{"compound": "Ni3Sb", "space_group": "Pm-3m", "method": "PBE", "density of states N(E) averaged over approximately EF ± 0.2 eV [states/eV per atom]": 0.913, "mean magnitude of the group velocity on the Fermi surface [10⁵ m/s]": 2.593, "VRH shear modulus G [GPa]": 62.10, "Young's modulus (Voigt–Reuss–Hill average) [GPa]": 165.6, "elastic modulus C11 [GPa]": 240.6, "elastic modulus C12 [GPa]": 128.0}
{"compound": "C1 O2 Ti2", "space_group": "I4/mmm, tetragonal", "system": "at 6 GPa", "method": "PBE+D3(BJ)", "remark": "doubtful", "density of states N(E) averaged over approximately EF ± 0.2 eV [states/eV per atom]": 0.109}
{"compound": "HfMoN2", "space_group": "P-3m1", "system": "-3% biaxial strain in the (0001) plane", "method": "PBEsol", "density of states N(E) averaged over approximately EF ± 0.2 eV [states/eV per atom]": 0.229, "mean magnitude of the group velocity on the Fermi surface [10⁵ m/s]": 4.032}
{"compound": "Ru3 Si1 Sn1 Y1", "space_group": "P6̄m2, hexagonal", "method": "PBE", "density of states N(E) averaged over approximately EF ± 0.2 eV [states/eV per atom]": 0.925, "spin polarization near the Fermi level [%]": -12.57, "highest spin magnetic moment among all atomic sites [Bohr magnetons]": 0.202}